DFT results

hydroxylated monoclinic HfO2 (-111) facet with 2.3 terminal OH and 2.3 μ-OH groups per nm², N atom (bonded to C and Mo; one of 2 alike) of intact adsorbed Mo(NtBu)2(NMe2)2, adsorption density 0.57 nm⁻² by r2SCAN+rVV10 => nitrogen–carbon bond length 1.44 Å, nitrogen–molybdenum bond length 1.74 Å, height z (z = 0 at the top heavy atom of the adsorbate-free surface) 2.7 Å
amorphous InGaZnO4 surface with OH at an areal density of 6.9 nm⁻², N atom (in C6H16HfN2; bonded to 2 C and Hf, and to Ga of the surface) of the adsorbed product of the step O-H* + O-Hf(NEtMe)3* → (O)2Hf(NEtMe)2* + HNEtMe (earlier: Hf(NEtMe)4 binds at O-H and loses NEtMe as HNEtMe), adsorption density 0.86 nm⁻² by r2SCAN+rVV10 (remark: one small patch, and a learned potential made the glass; the surface is metastable, as it has a lower form; the product may have lower forms) => nitrogen–carbon bond length 1.48 Å, nitrogen–hafnium bond length 2.35 Å, interatomic distance of the N-Ga bond (adsorbate to substrate) 1.92 Å, height z (z = 0 at the top heavy atom of the adsorbate-free surface) 0.3 Å
H-terminated Ge(100)-(2×1) (one H per dimer atom), N atom (in C6H18N3Sn; bonded to 2 C and Sn; one of 3 alike) of the adsorbed product of the step Ge-H* + Sn(NMe2)4 → Ge-Sn(NMe2)3* + HNMe2, adsorption density 0.78 nm⁻² by r2SCAN+rVV10 (remark: the product may have lower forms) => nitrogen–carbon bond length 1.45 Å, nitrogen–tin bond length 2.03 Å, height z (z = 0 at the top heavy atom of the adsorbate-free surface) 3.9 Å